Simulation summary

crystal; symmetry; functional; remark; DD-r2SCANH minimum direct gap minus fundamental gap [eV]
Y3CuSiSe7; P63; DD-r2SCANH with spin-orbit coupling; -; 0.28
trigonal PbTb2I2; P-3m1, no. 164; DD-r2SCANH; 4f levels left out; 0.54
tetragonal Zn2InNbN4; I-42m, no. 121; DD-r2SCANH with spin-orbit coupling; -; 0.18
norsethite BaMg(CO3)2; R-3c, no. 167; DD-r2SCANH with spin-orbit coupling; -; 0.00
monoclinic Li4Ba3Si2N6; C2/m, no. 12; DD-r2SCANH with spin-orbit coupling; -; 0.05
monoclinic As2O5; C2/c, no. 15; DD-r2SCANH with spin-orbit coupling; -; 0.02
rhombohedral Sr3Mg4ON4; R-3m, no. 166; DD-r2SCANH with spin-orbit coupling; -; 0.09
CuAl2PN4; I-4; DD-r2SCANH with spin-orbit coupling; -; 0.54
monoclinic B7O2N5F2; P2_1, no. 4; DD-r2SCANH; -; 0.11
Pb2AlNbO6; Fm-3m; DD-r2SCANH with spin-orbit coupling; -; 0.00
monoclinic LiSbO3; C2/m, no. 12; DD-r2SCANH with spin-orbit coupling; -; 0.11
rhombohedral Ca6Ga2As2Se5; R3m, no. 160; DD-r2SCANH with spin-orbit coupling; -; 0.12
rhombohedral RbLuO2; R-3m, no. 166; DD-r2SCANH with spin-orbit coupling; -; 0.22
monoclinic Sb2O5; C2/c, no. 15; DD-r2SCANH with spin-orbit coupling; -; 0.03
rhombohedral Cu3MoAsSe3; R3m, no. 160; DD-r2SCANH with spin-orbit coupling; -; 0.46
monoclinic KNaBiS2; Pc, no. 7; DD-r2SCANH with spin-orbit coupling; -; 0.03